DFT-r2SCAN predicts that FeCo4Pt3 [Immm] has a field gradient Vzz (Fe) of -1.57 ×10²¹ V/m² and a field gradient's asymmetry (Fe) of 0.12. DFT-r2SCAN predicts that tetragonal Hf4FeSi [P4/mcc] has a Curie temperature of 475 K, a mean field temperature of 705 K, a Curie Weiss temperature of 705 K and a magnon bandwidth of 380 meV.